Vacancy-mediated migration of Pt in TaN (tantalum nitride) [P-62m, No. 189] (on the Ta sublattice, in a pair with one Ta vacancy) was studied in r2SCAN meta-GGA, where its QTAIM (Bader) net atomic charge of Pt at the saddle point equals -0.34 e, its local magnetic moment on Pt in the transition state equals 0.01 Bohr magnetons, its saddle-point relaxation volume equals 7.6 Å^3 and its shortest Pt-N interatomic distance at the saddle point equals 1.99 angstrom.

Within RPBE, yttrium at the coincidence-lattice interface of copper (111) with the aluminum-terminated (0001) face of α-phase Al<sub>2</sub>O<sub>3</sub> (solute coverage 1 atom per 0.72 nm², 13:4 coincidence cell, 13.9° rotation, Al<sub>2</sub>O<sub>3</sub> strained -4.2% and -4.2%) (remark: the same calculation in r2SCAN missed its lab check; an idealized interface, with no sites tried inside the Al2O3; the cell's two interfaces act on each other across the thin layer; a lower, rearranged form isn't counted; the fracture surfaces are metastable) is found to have a Rice-Wang strengthening energy per solute atom (positive = strengthening, negative = embrittling), solute remaining on the Cu surface of 1.34 eV.

A single vacancy complexed with a single vacancy (V<sub>Ge</sub>–V<sub>Ge</sub>) in diamond-cubic germanium [Fd-3m, No. 227] (total spin moment of 2 μB in the -2 charge state and 1 μB in the -3 charge state) was studied in HISS (remark: the spin is unsure; a lower electronic state was found; a real capture probably passes through an excited state; such barriers missed their lab check, and real ones can be far lower), where its classical barrier to electron trapping by the defect in charge state -2, from configuration-coordinate curves equals 0.27 eV.

an interstitial H2 molecule in amorphous Ga2O3 (mean over sites beside voids) was studied in HSE06 (relaxed in HSE06) + transition-state theory with r²SCAN prefactors (remark: a learned potential made the glass; not checked against measurements), where its log10 of the lowest-barrier reaction rate (per second) from H<sub>2</sub> to metal-bound H and hydroxyl at 100 °C in charge state 0 equals 0.3.

Within r2SCAN meta-GGA, a Zn atom (bonded to 4 O at 1.89 to 2.34 Å) in amorphous InGaZnO_x (In/Ga/Zn molar ratio 2/3/1) (quenched structure 3, no defects) (remark: such values missed their lab check; a learned potential made the glass) is found to have a ⁶⁷Zn quadrupolar coupling constant C_Q of 29.2 MHz and a η<sub>Q</sub> of 0.46.

Within rev-vdW-DF2, the decomposition of surface-bound HCOOH to surface-bound HCOO and H on Ir(211) with 12.8 coadsorbed F atoms per nm² (surface cell area 1.09 nm²) (remark: not checked against measurements) is found to have a ΔE of reaction with adsorbates at infinite separation of 0.75 eV.

a regular O atom (as a self-trapping site) near the interface of amorphous HfO2 on amorphous In3GaZn2O8 (distance to interface 1 = 1.3 Å, in a-In<sub>3</sub>GaZn<sub>2</sub>O<sub>8</sub>, nearest neighbors 1 × Hf, 2 × In) was studied in HSE06 hybrid DFT (remark: one site in one model; the glass itself may hold the carrier; this method missed its lab check), where its E<sub>t</sub> − E<sub>v</sub> (+2/0), a-In<sub>3</sub>GaZn<sub>2</sub>O<sub>8</sub> equals 0.17 eV, its E<sub>C</sub> − E<sub>t</sub> (+2/0, a-In<sub>3</sub>GaZn<sub>2</sub>O<sub>8</sub>) equals 2.09 eV, its E<sub>t</sub> − E<sub>v</sub> (+2/0), a-HfO<sub>2</sub> equals 0.53 eV and its E<sub>C</sub> − E<sub>t</sub> (+2/0, a-HfO<sub>2</sub>) equals 5.02 eV.

Within HSE06 + transition-state theory with a kT/h prefactor, an O3≡Si• dangling bond near the SiO<sub>2</sub>/Si<sub>0.5</sub>Ge<sub>0.5</sub>(001) interface, with the Si<sub>0.5</sub>Ge<sub>0.5</sub> pseudomorphically strained to Si (3.6 Å into the amorphous SiO2 from interface 2, total charge 0, reaction: Si-H + H2O → Si-OH + H2) (remark: one path at one site in one model; an end point may not be fully relaxed; not checked against measurements) is found to have a lg(k<sub>f</sub>/s⁻¹), ZPE-corrected, at 125 °C of -4.8 and a lg(k<sub>f</sub>/s⁻¹), ZPE-corrected, at 400 °C of 2.7.

wurtzite GaN with Sr on 8.33% of the cation sites and Hf on 8.33% of the cation sites (stress-free, one quasi-random Ga40Sr4Hf4N48 cell, single domain) was studied in r2SCAN meta-GGA (remark: the same calculation in r2SCAN+rVV10 missed its lab check), where its d33 piezoelectric coefficient equals 4.3 pm/V, its d31 piezoelectric coefficient equals -2.0 pm/V, its d15 piezoelectric coefficient equals -3.9 pm/V and its d33,f piezo coefficient of a clamped thin film (c-axis direction) equals 2.90 pm/V.

An In atom (bonded to 6 O; 2.69 Å from the defect) at an O vacancy (charge +2; the missing O was bonded to 4 In; nearest metals In at 2.2 Å, In at 2.4 Å, In at 2.7 Å, In at 2.8 Å and In at 3.5 Å) in amorphous InGaZnO_x (In/Ga/Zn molar ratio 10/1/1) was studied in HSE06 on r²SCAN geometries (remark: such values missed their lab check, which had only other elements; a learned potential made the glass), where its quadrupole coupling constant C_Q of ¹¹⁵In equals -139 MHz.

Within transition-state theory with Eckart tunneling on ωB97M-V//ωB97X-D3(BJ), the gas-phase oxygen transfer Ir(hfac)(CO)2 + N2O → IrO(hfac)(CO)2 + N2 (hfac: hexafluoroacetylacetonate) (remark: this method missed its lab check on rates; a far lower saddle may exist) is found to have a log10 of the fraction of collisions leading to reaction at 100 °C (high-pressure limit) of -29.3, a log10 of the fraction of collisions leading to reaction at 200 °C (high-pressure limit) of -23.9, a log10 of the fraction of collisions leading to reaction at 300 °C (high-pressure limit) of -20.4 and a log10 of the fraction of collisions leading to reaction at 400 °C (high-pressure limit) of -18.0.

A free-standing (11-20) nanofilm (thickness 1.13 nm) of MoP (molybdenum phosphide) [P-6m2, No. 187] (7 layers of atoms, upper face decorated with ordered nitrogen adatoms (5.6 nm⁻²), J ∥ [1-100], T = 300 K) was studied in RPBE on rescaled r²SCAN geometries (remark: not checked against measurements; functionals differ widely on its moments), where its Sharvin conductance per width G<sub>Sh</sub>/W at a Fermi-level offset of -0.2 eV equals 4.01 G₀/nm, its Sharvin conductance per width G<sub>Sh</sub>/W at a Fermi-level offset of -0.1 eV equals 4.19 G₀/nm, its Sharvin conductance per width G<sub>Sh</sub>/W at a Fermi-level offset of +0.1 eV equals 4.52 G₀/nm and its Sharvin conductance per width G<sub>Sh</sub>/W at a Fermi-level offset of +0.2 eV equals 3.82 G₀/nm.

Within PBEsol on HSE06 geometries, N on Ga's site in wurtzite GaN [P63mc] (charge -2, spin 1, about C1 symmetry, nucleus: Ga with 4 N at 1.91 to 1.94 Å, 2.72 Å from the atom with the most spin) (remark: the state is in doubt; the ground state is unsure; the isotropic part lacks core polarization) is found to have an isotropic hf interaction constant a of ⁶⁹Ga of 161 MHz and a dipolar hyperfine coupling T(⁶⁹Ga) (A∥ = A<sub>iso</sub> + 2T) of 10.9 MHz.

solid Fe(C15H19O)(C5H5) (C15H19O has SMILES c1c[cH-]c(OC2C3CC4CC(C3)CC2C4)c1) (molecular solid, space group: P21/c, formula units per primitive cell: 4) was studied in r²SCAN+rVV10//rev-vdW-DF2 (remark: the same calculation in rev-vdW-DF2 missed its lab check on differences between like compounds), where its electronic sublimation energy (no vibrational corrections) equals 138.5 kJ/mol and its estimated sublimation enthalpy ΔH<sub>sub</sub> at 298 K (static ΔE<sub>sub</sub> − 2RT) equals 133.5 kJ/mol.

Within ωB97M-V with measured sublimation enthalpies, W deposition via WCl<sub>5</sub>(g) + 5/2 Al(CH<sub>3</sub>)<sub>3</sub>(g) → W(s) + 5/2 Al(CH<sub>3</sub>)Cl<sub>2</sub>(g) + 5/2 C<sub>2</sub>H<sub>6</sub>(g) (remark: this method missed its lab check) is found to have a 298 K reaction enthalpy of -7.05 eV.

Within r²SCAN+rVV10, interstitial Na (Na<sub>i</sub>) in stibnite antimony sulfide is found to have a nearest-neighbour Na–S distance, charge state +1 of 2.71 angstrom.

An In atom (with a share of the trapped electrons; neighbours O at 2.12, 2.19, 2.21, 2.27 and 2.34 Å; nearest metal In at 2.93 Å; 2.08 Å from the defect) at an O vacancy (charge 0; the missing O was bonded to 3 In and 1 Zn; nearest metals In at 2.0 Å, In at 2.1 Å, Zn at 2.5 Å, In at 2.7 Å and Zn at 2.9 Å) in amorphous InGaZnO_x (In/Ga/Zn molar ratio 3/1/1) was studied in LAK ΔSCF on r²SCAN geometries (remark: not checked against measurements; a learned potential made the glass; it may ionize in a larger cell), where its ΔE<sub>B</sub>(In 3d) with respect to the pristine-film In average equals -0.51 eV.

Within r2SCAN meta-GGA, an In atom (bonded to 5 O and 1 H; to 6 O without the defect; 2.14 Å from the defect) at an O vacancy holding one H (charge +1; as H on metal; the missing O was bonded to 3 In; nearest metals In at 1.9 Å, In at 2.0 Å, In at 2.1 Å, In at 3.6 Å and In at 3.7 Å) in amorphous InZnO_x (In/Zn = 5/1) (remark: such values missed their lab check, which had only other elements; a learned potential made the glass) is found to have a quadrupole coupling constant C_Q of ¹¹⁵In of 231 MHz and a η<sub>Q</sub> of 0.49.

Within detailed balance with unit sticking on r²SCAN+rVV10//rev-vdW-DF2, SiHF3 adsorbed on Co/Si-terminated CoSi2(110) (remark: the same calculation in rev-vdW-DF2 missed its lab check on binding energies) is found to have a log10 of the desorption rate constant in s⁻¹ at 200 °C of 12.5, a log10 of the desorption rate constant in s⁻¹ at 300 °C of 12.9 and a log10 of the desorption rate constant in s⁻¹ at 400 °C of 13.1.

Within HISS, interstitial C (C<sub>i</sub>) in monoclinic zirconium dioxide [P2<sub>1</sub>/c, No. 14] (total magnetic moment 1 μB for q = +3 and 0 μB for q = +2, metastable configuration at q = +3) (remark: one charge is never the lowest (negative U); this method missed its lab check) is found to have a (3+/2+) defect level above the top of the valence band of 1.45 eV and a (3+/2+) defect level below the bottom of the conduction band of 4.68 eV.

Within rev-vdW-DF2, Al(CH<sub>3</sub>O)(CH<sub>3</sub>)<sub>2</sub>* → Al(CH<sub>3</sub>)<sub>2</sub>* + CH<sub>3</sub>O* on D0₂₃ ZrAl<sub>3</sub>(110) (Al-terminated) (remark: this method puts whole depositions too far uphill) is found to have a ΔE of reaction with adsorbates at infinite separation of 0.17 eV.

Within HSE06 hybrid DFT, Al on Zn's site next to a vacancy of Zn in zinc-blende ZnS [F-43m] (in the lowest form on its migration path) (remark: not checked against measurements) is found to have a relaxation volume of the defect with charge -1, electron chemical potential at the VBM of -8.5 Å^3 and a relaxation volume at charge -1, Fermi level at the bottom of the conduction band of -18.6 Å^3.

Within r2SCAN meta-GGA, a free-standing (11-20) nanofilm (thickness 1.2 nm) of Ni<sub>2</sub>Al<sub>3</sub> [P-3m1, No. 164] (conduction along [0001] at 300 K, 6 atomic planes thick) (remark: not checked against measurements) is found to have a Sharvin conductance per width G<sub>Sh</sub>/W at a Fermi-level offset of -0.2 eV of 10.2 G₀/nm, a Sharvin conductance per width G<sub>Sh</sub>/W at a Fermi-level offset of -0.1 eV of 9.45 G₀/nm, a Sharvin conductance per width G<sub>Sh</sub>/W at a Fermi-level offset of +0.1 eV of 7.94 G₀/nm and a Sharvin conductance per width G<sub>Sh</sub>/W at a Fermi-level offset of +0.2 eV of 8.10 G₀/nm.

Within G0W0@ωB97X-D3(BJ)//ωB97X-D3(BJ), gaseous Mo(C2Me2)(CO)5 (name: (2-butyne)pentacarbonylmolybdenum) (remark: not checked against measurements) is found to have a negative of the energy of occupied level 13 relative to vacuum, counted from the highest, degenerate levels grouped of 16.1 eV, a negative of the energy of occupied level 14 relative to vacuum, counted from the highest, degenerate levels grouped of 16.8 eV, a negative of the energy of occupied level 15 relative to vacuum, counted from the highest, degenerate levels grouped of 18.0 eV, a negative of the energy of occupied level 16 relative to vacuum, counted from the highest, degenerate levels grouped of 18.5 eV, a negative of the energy of occupied level 17 relative to vacuum, counted from the highest, degenerate levels grouped of 18.9 eV and a negative of the energy of occupied level 18 relative to vacuum, counted from the highest, degenerate levels grouped of 22.5 eV.

Within HSE06 + transition-state theory with a kT/h prefactor, Si dangling bond with two N and one O back bonds near the Si(001)/Si<sub>4</sub>O<sub>5</sub>N<sub>2</sub> interface (1.9 Å into the amorphous Si4O5N2 from interface 1, total charge 0, reaction: Si-F + H2O → Si-OH + HF) (remark: one path at one site in one model; not checked against measurements) is found to have a lg(k<sub>f</sub>/s⁻¹), ZPE-corrected, at 125 °C of -11.4, a lg(k<sub>f</sub>/s⁻¹), ZPE-corrected, at 400 °C of -1.3, a log10 k<sub>r</sub> (s⁻¹, ZPE-corrected, T = 125 °C) of -8.1 and a log10 k<sub>r</sub> (s⁻¹, ZPE-corrected, T = 400 °C) of 0.7.

Within ωB97M-V/C-PCM//B3LYP-D4, the water-phase oxidation of Si-H in the SiGe model cluster Si(GeH<sub>3</sub>)<sub>3</sub>-H by H<sub>2</sub>O<sub>2</sub> with HCl (3 extra explicit H2O, preassociated etchant at 1 mol/L, concerted oxidation) (remark: this method missed its lab check; the change with temperature is unreliable; probably too high, as this functional overestimates saddles with a long O-O bond) is found to have a lg(k/s⁻¹) per bond from Eyring theory at 80 °C and c(preassociated etchant) = 1 mol/L of -9.3.

Cleavage on the (110) plane of TiO2 [I41/amd] (anatase structure) was studied in r2SCAN meta-GGA (remark: this method missed its lab check; may depend on the slab's thickness; the clean faces are a reconstruction, which may need heat to form; leaves out plastic flow and lattice trapping), where its lowest mode-I Griffith critical stress intensity K<sub>G</sub> among all crack-front directions equals 0.67 MPa m^0.5 and its maximum Griffith mode-I fracture toughness over crack-front directions equals 0.77 MPa m^0.5.

Within HSE06 on r²SCAN geometries, a Zn atom (bonded to 4 O; 3.04 Å from the defect) at interstitial H (charge -1; as a hydroxyl; nearest metals Zn at 2.3 Å, Zn at 2.5 Å, Zn at 2.5 Å, Zn at 2.5 Å and In at 2.8 Å) in amorphous InZnO_x (In/Zn = 1/5) (remark: such values missed their lab check; a learned potential made the glass; it may ionize in a larger cell; metals trap two of the electrons, and in HSE06 such forms are almost never as stable as charge +1; includes a lasting rearrangement of the glass) is found to have a ⁶⁷Zn quadrupolar coupling constant C_Q of 14.9 MHz.

Within r2SCAN meta-GGA, a Si vacancy near the interface of SiO2 on Si(001) (model 3) (0.5 Å into the Si from interface 1, at a site bonded to 4 Si) (remark: one site in one model; one charge is only metastable; includes a wider rearrangement of the stack; the same calculation in HSE06 missed its lab check) is found to have a thermodynamic charge-state transition energy (0/-1) from the top of the silicon valence band of 1.55 eV.

Within r²SCAN-D4//ωB97X-D3(BJ), gaseous AsCl2(OiPr) (name: dichloro(isopropoxy)arsine) (remark: not checked against measurements; the ion is at best metastable) is found to have an IE_ad of 9.48 eV.

Within optB86b-vdW on r²SCAN geometries, vacancy-mediated migration of Nb in TiSi<sub>2</sub> (titanium disilicide) [Cmcm, No. 63] (replacing titanium, paired with a titanium vacancy, with a < c < b) (remark: the same calculation in r2SCAN missed its lab check; an upper bound) is found to have an activation energy of diffusion at a fixed vacancy concentration of 5.19 eV.

Within r²SCAN+rVV10, the rearranged, fluorinated (10-10) surface of wurtzite ZnO with fluorine on it, after adsorbing 4.5 molecules of HF per square nanometer (1.34 nm² surface cell) (remark: a rebuilt layer, which a real surface needn't reach) is found to have an average Bader effective charge of introduced F bonded to 3 Zn, at least one at a height exceeding 0.6 Å above that F of -0.80 e and a d<sub>avg</sub>(F–Zn) for introduced F bound to 3 Zn (the highest of them more than 0.6 Å above that F) of 2.200 angstrom.